## reduced-density amorphous InGaZnO4 (ρ = 4.75 g cm⁻³), Zn atom (bonded to 4 O; 3.41 Å from the defect) at an O vacancy holding one H (charge -1; as H on metal; the missing O was bonded to 2 In, 1 Ga and 1 Zn; nearest metals Ga at 1.7 Å, Zn at 2.6 Å, In at 2.6 Å, In at 3.0 Å and Zn at 3.4 Å)
r2SCAN meta-GGA results
remark: such values missed their lab check; a learned potential made the glass; it may ionize in a larger cell; metals trap two of the electrons, and in HSE06 such forms are almost never as stable as charge +1; includes a lasting rearrangement of the glass
QCC C_Q for Zn-67: 19.4 MHz
quadrupolar asymmetry parameter η_Q: 0.58